First-principles data

According to rVV10, C8H5NiS5 (space group P21) (at 1.5 GPa) has a magnetic moment per atom of 0.05 μB per atom.

At the MS0 level, Rb2LiCrI6 (space group P-3m1) (-2.25% biaxial strain in the (0001) plane) shows a magnetic moment per atom of 0.30 μB per atom.

At the PBEsol+SOC level, Ba2UCrO6 (space group #225) shows a magnetic moment per atom of 0.38 μB per atom.

At the r²SCAN level, Nb2CrMn3Ru6 (space group #12) shows a magnetic moment per atom of 1.13 μB per atom.

According to PBE+U, CoNi2V2O8 (space group #64) has a magnetic moment per atom of 0.00 μB per atom.

At the r²SCAN level, BaYMn2O6 (space group #123) shows a magnetic moment per atom of 0.70 μB per atom.

According to r²SCAN, MoReSe4 (space group #187) has a magnetic moment per atom of 0.17 μB per atom.

At the PBEsol level, FeBiO4 (space group #88) shows a magnetic moment per atom of 0.50 μB per atom.

At the HSE06 level, Co2Pd2Cu (space group #107) shows a magnetic moment per atom of 0.85 μB per atom.

According to rMS-RPBEl, HfVSe2Te2 (space group #156) (at 1.5 GPa) has a magnetic moment per atom of 0.21 μB per atom.

According to HSE12s, Ba2FeTaO6 (space group P4/mmm) (-1.6% biaxial strain in the (001) plane) (remark: not the ground state) has a magnetic moment per atom of 0.50 μB per atom.

According to WC, FeCoIn (space group #156) has a magnetic moment per atom of 1.11 μB per atom.

At the r²SCAN level, Cr3As2O8 (space group #2) (remark: not the ground state) shows a magnetic moment per atom of 0.92 μB per atom.

According to r²SCAN, Ta2TiWCo8 (space group P-4m2) (at 6 GPa) has a magnetic moment per atom of 1.00 μB per atom.

At the LDA level, Fe2B (space group I4/mcm) (spins 120° spiral) shows a magnetic moment per atom of 0.00 μB per atom. In experiments on Fe2B (I4/mcm), the saturation moment per atom is 1.27 μB (0 K, absolute saturation).

According to PBEsol, Cr5Co3 (space group #65) has a magnetic moment per atom of 0.18 μB per atom.